{"compound": "a-ITO (In:Sn = 55:45)", "method": "r2SCAN+rVV10", "remark": "a learned potential made the glass", "density [g/cm³]": 6.71}
{"compound": "amorphous gallium-antimony-tellurium-selenium (11 at.% Ga, 11 at.% Sb, 21.1 at.% Te and 56.9 at.% Se)", "method": "r2SCAN+D3", "remark": "a learned potential made the glass", "formation energy [eV/atom]": -0.165}
{"compound": "a-Si-B-K-O (cation ratio Si:B:K = 70:18:12)", "method": "r²SCAN", "remark": "a learned potential made the glass", "static dielectric constant": 4.629}
{"compound": "amorphous Hf32Te68 oxide", "method": "r2SCAN+rVV10", "remark": "a learned potential made the glass", "harmonic heat capacity (500 K) [J/(g K)]": 0.382, "harmonic heat capacity (600 K) [J/(g K)]": 0.394}
{"compound": "a-Al2MgO4", "system": "interstitial B, mean over sites, Fermi level at the valence band's top, against α-rhombohedral B", "method": "r²SCAN", "remark": "the same calculation in HSE06 failed its lab check; a learned potential made the glass", "formation energy (charge +3) [eV]": -5.97, "formation energy (charge +2) [eV]": -2.46, "formation energy (charge +1) [eV]": 0.07}
{"compound": "amorphous germanium-antimony-tellurium-selenium (22 at.% Ge, 10 at.% Sb, 29 at.% Te and 39 at.% Se)", "method": "r2SCAN+rVV10", "remark": "a learned potential made the glass; this method failed its lab check; its conductivities tend to be low", "Allen-Feldman thermal conductivity (600 K) [W/(m K)]": 0.133}
{"compound": "amorphous Ca55Al45", "method": "r²SCAN", "remark": "a learned potential made the glass", "density [g/cm³]": 1.95}
{"compound": "a-Si24.3Sr9.9La7O38.9N20", "method": "r2SCAN+rVV10", "remark": "a learned potential made the glass; this method failed its lab check; its conductivities tend to be low", "Allen-Feldman thermal conductivity at 300 K [W/(m K)]": 0.638, "thermal diffusivity at 300 K [mm²/s]": 0.330}
{"compound": "amorphous Ti82Ba18 oxide", "method": "r2SCAN+rVV10", "remark": "a learned potential made the glass", "mean Born charge (Ba) [e]": 2.93, "mean Born charge (O) [e]": -2.51, "mean Born charge (Ti) [e]": 4.92}
{"compound": "amorphous Al/P-doped SiO2 (10 cation % Al and 8 cation % P)", "method": "r2SCAN+rVV10", "remark": "a learned potential made the glass", "electronic dielectric constant": 2.20, "static dielectric constant": 4.09}
{"compound": "amorphous boron-nitrogen (56 at.% B and 44 at.% N, ρ = 3.434 g/cm³)", "method": "r2SCAN+rVV10", "remark": "a learned potential made the glass", "Young's modulus [GPa]": 719.119, "mean coordination": 4.080, "mean bond length [Å]": 1.557, "formation energy [eV/atom]": -0.672, "pressure [GPa]": 34.503}
{"compound": "amorphous germanium-tellurium-selenium (19 at.% Ge, 47 at.% Te and 34 at.% Se)", "method": "r2SCAN+rVV10", "remark": "a learned potential made the glass", "mean Born charge (Ge) [e]": 2.50, "mean Born charge (Se) [e]": -1.52, "mean Born charge (Te) [e]": 0.09}
{"compound": "amorphous C66H34 at 1.743 g/cm³", "method": "r2SCAN+rVV10", "remark": "a learned potential made the glass; this method failed its lab check; its conductivities tend to be low", "Allen-Feldman thermal conductivity (600 K) [W/(m K)]": 1.37}
{"compound": "amorphous indium-germanium-selenium (18 at.% In, 28 at.% Ge and 54 at.% Se)", "method": "r2SCAN with HSE06's shift", "remark": "a learned potential made the glass", "refractive index at 1550 nm": 3.468}
{"compound": "a-Si-La-Mg-O (cation ratio Si:La:Mg = 52:25:23)", "method": "r2SCAN+rVV10", "remark": "a learned potential made the glass; this method failed its lab check; its conductivities tend to be low", "Allen-Feldman thermal conductivity (600 K) [W/(m K)]": 0.865}
{"compound": "a-Si33.5Zr2.1O50.2N14.1", "method": "r2SCAN with HSE06's shift", "remark": "a learned potential made the glass", "calculated Tauc gap [eV]": 4.708, "refractive index at 633 nm": 1.619}